Computed values

Task: estimate the HSE06 + transition-state theory with a kT/h prefactor result for a regular O atom near the interface of amorphous SiO2 on β-Ga2O3(-201) (3.1 Å into the amorphous SiO2 from interface 2, total charge +1, reaction: O-H → H on another O, sought towards the channel's middle) (remark: one path at one site in one model; not checked against measurements).
Answer: log₁₀ of the forward reaction rate (s⁻¹) including zero-point energy at 125 °C 10.0, log₁₀ of the forward reaction rate (s⁻¹) including zero-point energy at 400 °C 11.4, log10(k_reverse [s⁻¹]) at 125 °C, incl. ZPE 1.3 and log10(k_reverse [s⁻¹]) at 400 °C, incl. ZPE 6.3

Q: What does RPBE + transition-state theory with a kT/h prefactor give for an N(Al)2(Ga) dangling-bond defect near the interfaces of Si3N4 with the polar faces of Al0.25Ga0.75N (0.8 Å into the Al0.25Ga0.75N from interface 2, the N face, (000-1), of Al0.25Ga0.75N against Si3N4, total charge 0, reaction: N-H + H′2 → N-H′ + HH′) (remark: one path at one site in one model; an end point may not be fully relaxed; more than one step, with one saddle converged; not checked against measurements)?
A: The log₁₀ of the forward reaction rate (s⁻¹) including zero-point energy at 125 °C is 6.3 and the log₁₀ of the forward reaction rate (s⁻¹) including zero-point energy at 400 °C is 9.3.

Task: estimate the HISS + transition-state theory with a kT/h prefactor result for a regular O atom near the interface of HfO2/SiO2 on Si(001) (1.3 Å into the amorphous SiO2 from interface 4, the lower (001) face of Si against SiO2, total charge +1, reaction: H in a bond of the channel → H on the interface's O) (remark: one path at one site in one model; not checked against measurements).
Answer: log₁₀ of the forward reaction rate (s⁻¹) including zero-point energy at 125 °C -13.9, log₁₀ of the forward reaction rate (s⁻¹) including zero-point energy at 400 °C -2.7, log10(k_reverse [s⁻¹]) at 125 °C, incl. ZPE -8.7 and log10(k_reverse [s⁻¹]) at 400 °C, incl. ZPE 0.4

Task: estimate the r2SCAN + transition-state theory with a kT/h prefactor result for oxygen vacancy near the HfO2/Ge(001) interface (0.4 Å into the amorphous HfO2 from interface 1, the upper (001) face of Ge against HfO2, total charge +1, reaction: H in the O vacancy → the vacancy + H on a nearby anion) (remark: one path at one site in one model; may include a change elsewhere in the stack; not checked against measurements).
Answer: log₁₀ of the forward reaction rate (s⁻¹) including zero-point energy at 125 °C 4.9, log₁₀ of the forward reaction rate (s⁻¹) including zero-point energy at 400 °C 8.4, log10(k_reverse [s⁻¹]) at 125 °C, incl. ZPE -7.8 and log10(k_reverse [s⁻¹]) at 400 °C, incl. ZPE 0.9

Task: estimate the HSE06 + transition-state theory with a kT/h prefactor result for a Si dangling bond back-bonded to three N atoms near the interface of Si3N4 on the polar faces of GaN (1.0 Å into the amorphous Si3N4 from interface 2, the N face, (000-1), of GaN against Si3N4, total charge 0, reaction: Si• + H2O → Si-OH + H) (remark: one path at one site in one model; the released atom ends up bonded, not free; not checked against measurements).
Answer: log₁₀ of the forward reaction rate (s⁻¹) including zero-point energy at 125 °C 9.1 and log₁₀ of the forward reaction rate (s⁻¹) including zero-point energy at 400 °C 10.9

Task: estimate the r2SCAN+rVV10 + transition-state theory with a kT/h prefactor result for a Si dangling bond back-bonded to three O atoms near the interface of SiO2 on Si0.75Ge0.25(001) strained to Si (3.6 Å into the amorphous SiO2 from interface 2, total charge 0, reaction: Si• + HF → Si-F + H) (remark: one path at one site in one model; the released atom ends up bonded, not free; not checked against measurements).
Answer: log₁₀ of the forward reaction rate (s⁻¹) including zero-point energy at 125 °C 2.4 and log₁₀ of the forward reaction rate (s⁻¹) including zero-point energy at 400 °C 6.9

Task: estimate the HISS + transition-state theory with a kT/h prefactor result for a twofold-coordinated N with a dangling bond (bonded to two Si) near the Si2N2O/Si(001) interface (4.6 Å into the amorphous Si2N2O from interface 1, total charge 0, reaction: N-H + H′2 → N-H′ + HH′) (remark: one path at one site in one model; not checked against measurements).
Answer: log₁₀ of the forward reaction rate (s⁻¹) including zero-point energy at 125 °C -9.8, log₁₀ of the forward reaction rate (s⁻¹) including zero-point energy at 400 °C -0.3, log10(k_reverse [s⁻¹]) at 125 °C, incl. ZPE -9.9 and log10(k_reverse [s⁻¹]) at 400 °C, incl. ZPE -0.3

Task: estimate the HISS + transition-state theory with a kT/h prefactor result for host O atom near the interface of a-Al2O3 on a-InGaZn4O7 (5.1 Å into the amorphous Al2O3 from interface 2, total charge +1, reaction: O-H → H on another O, sought towards the channel's middle) (remark: one path at one site in one model; not checked against measurements).
Answer: log₁₀ of the forward reaction rate (s⁻¹) including zero-point energy at 125 °C -7.1 and log₁₀ of the forward reaction rate (s⁻¹) including zero-point energy at 400 °C 1.3

Task: estimate the HSE06 + transition-state theory with a kT/h prefactor result for a near-interface N dangling bond back-bonded to three Ga for SiO2 on polar GaN faces (1.0 Å into the GaN from interface 2, the N face, (000-1), of GaN against SiO2, total charge 0, reaction: among the atoms of N-H + H′2, a step that breaks H-H and forms N-H and Si-H) (remark: one path at one site in one model; a more direct path may be much lower; not checked against measurements).
Answer: log₁₀ of the forward reaction rate (s⁻¹) including zero-point energy at 125 °C 2.8, log₁₀ of the forward reaction rate (s⁻¹) including zero-point energy at 400 °C 7.1, log10(k_reverse [s⁻¹]) at 125 °C, incl. ZPE 4.6 and log10(k_reverse [s⁻¹]) at 400 °C, incl. ZPE 8.2

Task: estimate the r2SCAN+rVV10 + transition-state theory with a kT/h prefactor result for an As dangling bond (backed by two Ga) near the interface of Al2O3 on As-terminated GaAs(001) (0.7 Å into the GaAs from interface 1, the upper As-terminated (001) face of GaAs against Al2O3, total charge 0, reaction: As• + H2 → As-H + H) (remark: one path at one site in one model; a route with other bond changes is lower; the released atom ends up bonded, not free; not checked against measurements).
Answer: log₁₀ of the forward reaction rate (s⁻¹) including zero-point energy at 125 °C 8.5 and log₁₀ of the forward reaction rate (s⁻¹) including zero-point energy at 400 °C 10.5

Q: What does HSE06 + transition-state theory with a kT/h prefactor give for an O vacancy near the interface of amorphous HfO2 on amorphous InGaZnO4 (5.7 Å into the amorphous HfO2 from interface 1, total charge +2, reaction: H in the O vacancy + H on a nearby anion → the vacancy + H2) (remark: one path at one site in one model; the reactants have a lower arrangement; not checked against measurements)?
A: The log₁₀ of the forward reaction rate (s⁻¹) including zero-point energy at 125 °C is 8.3 and the log₁₀ of the forward reaction rate (s⁻¹) including zero-point energy at 400 °C is 10.4.

Task: estimate the HISS + transition-state theory with a kT/h prefactor result for a regular Si-O bond near the interface of SiO2 on the polar faces of Al0.25Ga0.75N (1.6 Å into the amorphous SiO2 from interface 1, the metal face, (0001), of Al0.25Ga0.75N against SiO2, total charge 0, reaction: Si-O + H2 → Si-H + H-O) (remark: one path at one site in one model; may include a change elsewhere in the stack; not checked against measurements).
Answer: log₁₀ of the forward reaction rate (s⁻¹) including zero-point energy at 125 °C -3.8, log₁₀ of the forward reaction rate (s⁻¹) including zero-point energy at 400 °C 3.3, log10(k_reverse [s⁻¹]) at 125 °C, incl. ZPE -6.8 and log10(k_reverse [s⁻¹]) at 400 °C, incl. ZPE 1.5

Task: estimate the RPBE + transition-state theory with a kT/h prefactor result for a Si dangling bond bonded to two O atoms and one Si atom near the interface between SiO2 and Si(110) (1.4 Å into the amorphous SiO2 from interface 1, total charge 0, reaction: Si-H + H2O → Si-OH + H2) (remark: one path at one site in one model; not checked against measurements).
Answer: log₁₀ of the forward reaction rate (s⁻¹) including zero-point energy at 125 °C -6.1 and log₁₀ of the forward reaction rate (s⁻¹) including zero-point energy at 400 °C 1.9

Task: estimate the HISS + transition-state theory with a kT/h prefactor result for a Si DB (back bonds: 2 Ge, 1 Si) near the HfO2/SiO2/Si0.75Ge0.25(001) interface (Si0.75Ge0.25 pseudomorphic to Si) (0.6 Å into the Si0.75Ge0.25 from interface 4, the lower (001) face of Si0.75Ge0.25 against SiO2, total charge 0, reaction: Si• + HCl → Si-Cl + H) (remark: one path at one site in one model; a route with other bond changes is lower; the released atom ends up bonded, not free; not checked against measurements).
Answer: log₁₀ of the forward reaction rate (s⁻¹) including zero-point energy at 125 °C 5.5, log₁₀ of the forward reaction rate (s⁻¹) including zero-point energy at 400 °C 8.8, log10(k_reverse [s⁻¹]) at 125 °C, incl. ZPE 1.2 and log10(k_reverse [s⁻¹]) at 400 °C, incl. ZPE 6.2

Q: What does HISS + transition-state theory with a kT/h prefactor give for an O vacancy near the interface of monoclinic HfO2 with its (001) face on amorphous SiO2 (0.6 Å into the amorphous SiO2 from interface 1, total charge 0, reaction: the O vacancy + H2 → 2 H on its cations) (remark: one path at one site in one model; a lower spin state wasn't relaxed; not checked against measurements)?
A: The log₁₀ of the forward reaction rate (s⁻¹) including zero-point energy at 125 °C is 7.4, the log₁₀ of the forward reaction rate (s⁻¹) including zero-point energy at 400 °C is 9.9, the log10(k_reverse [s⁻¹]) at 125 °C, incl. ZPE is -13.2 and the log10(k_reverse [s⁻¹]) at 400 °C, incl. ZPE is -2.3.

Q: What does r2SCAN + transition-state theory with a kT/h prefactor give for near-interfacial V_O in an amorphous SiO2/InGaZnO4 bilayer, both layers amorphous (0.7 Å into the amorphous InGaZnO4 from interface 2, total charge +1, reaction: H in the O vacancy → the vacancy + H on a nearby anion) (remark: one path at one site in one model; the reactants have a lower arrangement; not checked against measurements)?
A: The log₁₀ of the forward reaction rate (s⁻¹) including zero-point energy at 125 °C is -2.1 and the log₁₀ of the forward reaction rate (s⁻¹) including zero-point energy at 400 °C is 4.3.

Q: What does HSE06 + transition-state theory with a kT/h prefactor give for near-interfacial V_O in an amorphous Al2O3/In3GaZn2O8 bilayer, both layers amorphous (2.1 Å into the amorphous Al2O3 from interface 2, total charge +2, reaction: H in the O vacancy + H on a nearby anion → the vacancy + H2) (remark: one path at one site in one model; the reactants have a lower arrangement; not checked against measurements)?
A: The log₁₀ of the forward reaction rate (s⁻¹) including zero-point energy at 125 °C is 3.7 and the log₁₀ of the forward reaction rate (s⁻¹) including zero-point energy at 400 °C is 7.7.

Q: What does HSE06 + transition-state theory with a kT/h prefactor give for a Si dangling bond (backed by three Si, a centre of the Pb family) near the interface of Si4O5N2 on (001) silicon (0.9 Å into the Si from interface 1, total charge 0, reaction: Si-H + H′2 → Si-H′ + HH′) (remark: one path at one site in one model; this method missed its lab check)?
A: The log₁₀ of the forward reaction rate (s⁻¹) including zero-point energy at 125 °C is -11.1, the log₁₀ of the forward reaction rate (s⁻¹) including zero-point energy at 400 °C is -1.1, the log10(k_reverse [s⁻¹]) at 125 °C, incl. ZPE is -10.1 and the log10(k_reverse [s⁻¹]) at 400 °C, incl. ZPE is -0.5.

Q: What does r2SCAN + transition-state theory with a kT/h prefactor give for a carbon dangling bond (C on a top-layer Si site, with three C neighbors) near the interface between SiO2 and the polar faces of 4H-SiC (model 4) (0.9 Å into the 4H-SiC from interface 1, the Si face, (0001), of 4H-SiC against SiO2, total charge 0, reaction: C• + HCl → C-Cl + H) (remark: one path at one site in one model; not checked against measurements)?
A: The log₁₀ of the forward reaction rate (s⁻¹) including zero-point energy at 125 °C is -2.3 and the log₁₀ of the forward reaction rate (s⁻¹) including zero-point energy at 400 °C is 4.2.

Task: estimate the r2SCAN + transition-state theory with a kT/h prefactor result for a Ge DB backed by three Ge atoms near the Ge(001)/GeO2 interface (0.9 Å into the Ge from interface 1, total charge 0, reaction: Ge• + HF → Ge-F + H) (remark: one path at one site in one model; a route with other bond changes is lower; may include a change elsewhere in the stack; not checked against measurements).
Answer: log₁₀ of the forward reaction rate (s⁻¹) including zero-point energy at 125 °C -7.0 and log₁₀ of the forward reaction rate (s⁻¹) including zero-point energy at 400 °C 1.3

Q: What does RPBE + transition-state theory with a kT/h prefactor give for near-interface regular Hf–O bond, a-HfO2 on a-In2O3 (2.0 Å into the amorphous HfO2 from interface 1, total charge 0, reaction: among the atoms of Hf-O + HF, a step that breaks O-H and forms O-H) (remark: one path at one site in one model; a more direct path may be much lower; not checked against measurements)?
A: The log₁₀ of the forward reaction rate (s⁻¹) including zero-point energy at 125 °C is 4.2, the log₁₀ of the forward reaction rate (s⁻¹) including zero-point energy at 400 °C is 8.0, the log10(k_reverse [s⁻¹]) at 125 °C, incl. ZPE is 8.8 and the log10(k_reverse [s⁻¹]) at 400 °C, incl. ZPE is 10.7.

Task: estimate the HISS + transition-state theory with a kT/h prefactor result for an S vacancy near the interface of amorphous HfO2 on monolayer WS2 (1.5 Å into the monolayer WS2 from interface 1, total charge 0, reaction: the S vacancy + H2 → 2 H on its cations) (remark: one path at one site in one model; a lower spin state wasn't relaxed; not checked against measurements).
Answer: log₁₀ of the forward reaction rate (s⁻¹) including zero-point energy at 125 °C 5.4, log₁₀ of the forward reaction rate (s⁻¹) including zero-point energy at 400 °C 8.7, log10(k_reverse [s⁻¹]) at 125 °C, incl. ZPE -2.8 and log10(k_reverse [s⁻¹]) at 400 °C, incl. ZPE 3.9

Q: What does HISS + transition-state theory with a kT/h prefactor give for near-interface regular In–O bond, a-Al2O3 on a-InGaZnO4 (3.3 Å into the amorphous InGaZnO4 from interface 2, total charge 0, reaction: In-O + H2O → In-OH + H-O) (remark: one path at one site in one model; may include a change elsewhere in the stack; not checked against measurements)?
A: The log₁₀ of the forward reaction rate (s⁻¹) including zero-point energy at 125 °C is 8.0 and the log₁₀ of the forward reaction rate (s⁻¹) including zero-point energy at 400 °C is 10.2.

Task: estimate the r2SCAN + transition-state theory with a kT/h prefactor result for an O vacancy near the interface of Al2O3 on GaN(0001) (1.1 Å into the amorphous Al2O3 from interface 2, the N face, (000-1), of GaN against Al2O3, total charge +1, reaction: H in the O vacancy → the vacancy + H on a nearby anion) (remark: one path at one site in one model; not checked against measurements).
Answer: log₁₀ of the forward reaction rate (s⁻¹) including zero-point energy at 125 °C -13.8, log₁₀ of the forward reaction rate (s⁻¹) including zero-point energy at 400 °C -2.7, log10(k_reverse [s⁻¹]) at 125 °C, incl. ZPE 6.4 and log10(k_reverse [s⁻¹]) at 400 °C, incl. ZPE 9.3